Calculated properties

At the r2SCAN+D3(BJ) level, LiCuS (F-43m, #216) (at 4 GPa) shows a static dielectric constant of 9.
According to PBEsol, Mg3ZnO4 (Pm-3m, #221) (shear strain of +2.25% between the [001] and [110] directions) has a static dielectric constant of 13.
According to PBEsol, α-LiH2N (at 4 GPa) has a static dielectric constant of 6.
According to PBE+D3(BJ), HfPtS2Se2 (Pm, #6) (remark: doubtful) has a static dielectric constant of 21.
In experiments on AgCl (Fm-3m), the static permittivity is 11.2 (293 K, at 10 kHz). At the PBE level, B1 silver monochloride shows a static dielectric constant of 15.
Measurements on unstrained SiC (3C, F-43m) find a static permittivity of 10. According to PBEsol, 3C-carborundum (F-43m, #216) ((111)-plane biaxial strain: -2%) has a static dielectric constant of 10.
As measured, CsF (Fm-3m) has a static permittivity of 8.108 (300 K). At the PBE level, B1 caesium fluoride shows a static dielectric constant of 10.
According to PBE, Li2NbBiO6 (R-3, #148) ((0001)-plane biaxial strain: +1.5%) has a static dielectric constant of 55.
According to PBE+D3(BJ), ZrCl4 (P2/c) has a static dielectric constant of 6.
According to PBE, Ge2N2O (Cmc21, #36) has a static dielectric constant of 8.
At the PBEsol level, Li7VO6 (R3) shows a static dielectric constant of 26.
At the PBEsol level, lithium nitrate (R-3c, #167) shows a static dielectric constant of 7.
Measurements on unstrained C (diamond, Fd-3m) find a static permittivity of 5.7 (dc). At the PBEsol level, cubic diamond (carbon) (uniaxial [001] strain of +1.5%) shows a static dielectric constant of 6.
According to PBE, Mg4SeTe3 (P3m1, #156) (biaxially strained by +1.5% in the (0001) plane, cell otherwise fixed) has a static dielectric constant of 8.
According to PBEsol, BeTeO4 (I-4, #82) (shear strain of +3.6% between the [100] and [001] directions) has a static dielectric constant of 6.
According to PBEsol, Ga2AlN3 (Immm) has a static dielectric constant of 37.
Measurements on unstrained Si3N4 (phase not stated) find a static permittivity of 7 (microwave). According to PBE, willemite-II trisilicon tetranitride (I-43d, #220) ((111)-plane biaxial strain: -0.5%) has a static dielectric constant of 9.
When unstrained AlP (zincblende, F-43m) is measured, the static permittivity is 9.8. According to PBE, wurtzite AlP (P63mc) (+2% uniaxial strain along [1-100]) has a static dielectric constant of 11.
According to PBE, MgCdTe2 (I-42d, #122) has a static dielectric constant of 10.
At the PBEsol level, copper diphosphide (P21/c, #14) (uniaxial [010] strain of +1.6%) (remark: doubtful) shows a static dielectric constant of 18.
In the lab, unstrained ZnSe (zincblende, F-43m) shows a static permittivity of 9.2. According to PBEsol, zinc monoselenide ((001)-plane biaxial strain: +1%) (remark: doubtful) has a static dielectric constant of 10.
According to PBEsol, half-Heusler VFeSb (remark: doubtful) has a static dielectric constant of 57.
As measured, ZrO2 (cubic, Fm-3m) at ambient pressure has a static permittivity of 27.2. At the PBE level, cubic ZrO2 (Fm-3m) (at 7.5 GPa) shows a static dielectric constant of 39.
At the PBEsol level, GaAl3N4 (Pm, #6) ((001)-plane biaxial strain: +0.75%) shows a static dielectric constant of 9.